DFT results

| compound | system | theory | remark | result | expt. |
|---|---|---|---|---|---|
| film of CuZn(110) on LaAlO₃(112̄0) (rhombohedral perovskite type) | - | r²SCAN+rVV10 with HSE06 band edges | - | n-type Schottky barrier 1.61 eV | - |
| film of C₄₉-TiSi₂ on BeTe(110) | - | r²SCAN with HSE06 band edges | this method failed a lab check: a barrier's change between two contacts on one III–V crystal; this method failed a lab check: a barrier's change between two nitrides or other such compounds on Si or Ge | n-type Schottky barrier 1.64 eV; p-type Schottky barrier 0.76 eV | - |
| Fe(100)/MgO(100) interface | - | r²SCAN+rVV10 with HSE06 band edges | this method failed a lab check: a barrier's change between two metals on one substrate | n-type Schottky barrier 2.21 eV; p-type Schottky barrier 4.48 eV | Fe on MgO: Schottky barrier for electrons 3.83 eV (from measured valence offset and MgO gap 7.83 eV, XPS core-level), Schottky barrier for holes 4 eV (insulating MgO film, Fermi level to MgO valence band, XPS core-level) |
| film of YIn₃ on Si(111) | - | r²SCAN with HSE06 band edges | this method failed its lab check | n-type Schottky barrier 0.26 eV; p-type Schottky barrier 0.86 eV | - |
| Cu(111)/LuPO₄(100) interface | - | r²SCAN+rVV10 with HSE06 band edges | this method failed a lab check: a barrier's change between two metals on one substrate | n-type Schottky barrier 3.71 eV; p-type Schottky barrier 4.58 eV | - |
| Pd₇Se₄(110)/KNdTe₂(101̄4) interface | - | r²SCAN+rVV10 with HSE06 band edges | this method failed a lab check: a barrier's change between two metals on one substrate; 4f levels left out | n-type Schottky barrier 0.88 eV; p-type Schottky barrier 0.71 eV | - |
| Fm-3m HfN(100) on Fm-3m K2S(111) | - | r²SCAN+rVV10 with HSE06 band edges | this method failed a lab check: a barrier's change between two metals on one substrate | n-type Schottky barrier 0.08 eV; p-type Schottky barrier 3.28 eV | - |
| V2Ga5 on GaAs(110) | - | r²SCAN with HSE06 band edges | this method failed its lab check | n-type Schottky barrier 0.66 eV; p-type Schottky barrier 0.57 eV | - |
| ScPd2Ga on 3C-SiC(110) | - | r²SCAN with HSE06 band edges | this method failed its lab check | n-type Schottky barrier 0.94 eV; p-type Schottky barrier 1.28 eV | - |
| MoP₂(010)/ferroelectric orthorhombic ZrO₂(100) interface | - | r²SCAN+rVV10 with HSE06 band edges | this method failed a lab check: a barrier's change between two metals on one substrate | n-type Schottky barrier 0.89 eV; p-type Schottky barrier 4.61 eV | - |
| NiTe₂(0001)/CrCl₃(0001) interface | - | r²SCAN+rVV10 with HSE06 band edges | this method failed a lab check: a barrier's change between two metals on one substrate | n-type Schottky barrier 0.65 eV; p-type Schottky barrier 3.26 eV | - |
| film of CrP₂ on GaN(0001) | - | r²SCAN with HSE06 band edges | this method failed its lab check | n-type Schottky barrier 0.79 eV; p-type Schottky barrier 2.36 eV | - |
| Ga-doped TiSi(111)/Si(001) interface (Ga on Si site) | at a coverage of 1.12 × 10¹⁴ atoms cm⁻² | HSE06 hybrid DFT | an idealized interface; the same calculation in r2SCAN failed its lab check | barrier height for electrons (Φ_B,n) 0.55 eV; SBH for holes 0.60 eV | - |
| I4/mmm NbGa3(001) on Fm-3m Mg2Si(111) | - | r²SCAN+rVV10 with HSE06 band edges | this method failed a lab check: a barrier's change between two metals on one substrate | n-type Schottky barrier -0.03 eV; p-type Schottky barrier 0.57 eV | - |
| amorphous B2Si2O7 on 4H-SiC | - | r²SCAN with hybrid band edges | a learned potential made the glass; this method failed a lab check: barrier for electrons | conduction band discontinuity (B₂Si₂O₇ minus 4H-SiC) 3.812 eV | - |
| 1L-MoSi₂N₄ in contact with HfSiS | - | r²SCAN+rVV10 with HSE06 band edges | this method failed a lab check: a barrier's change between two contacts, against spectra | n-type Schottky barrier 1.18 eV; p-type Schottky barrier 1.197 eV | - |